hydroxylated wurtzite ZnO(0001), with 5.6 bridging OH per nm², Sn atom (in C5H15N2Sn; bonded to 2 N and C, and to 2 O of the surface) of the adsorbed product of the step O-H* + SnMe(NMe2)3 → O-SnMe(NMe2)2* + HNMe2, coverage 0.92 per nm² / HSE06 ΔSCF on r2SCAN+rVV10 geometries (remark: not checked against measurements; the slab has an unscreened polarization field; the product may have lower forms) / core-level Sn 3d5/2 binding-energy shift (relative to Sn bonded to 3 N and C in gaseous SnMe(NMe2)3): -2.31 eV
adsorbate-free Co (0001) facet, Sn atom (bonded to 3 Co of the surface) of reacted SnCl4 (split into Sn (on Co) and 4 × Cl (on Co)), adsorbate coverage of 1.19 per nm² / r2SCAN ΔSCF on r2SCAN+rVV10 geometries (remark: not checked against measurements; other products may be lower) / E_B(Sn 3d5/2) + Φ(adsorbate-free surface) − E_B(Sn 3d5/2 of Sn bonded to 4 Cl in gas-phase SnCl4): -5.28 eV / initial-state Sn 3d5/2 binding energy shift (vs. Sn bound to 4 Cl in gaseous SnCl4, work function of the adsorbate-free surface added): -1.84 eV / final-state (FS) term of the Sn 3d5/2 CLS (ref. Sn bound to 4 Cl in SnCl4 gas, adsorbate-free surface WF added): -3.44 eV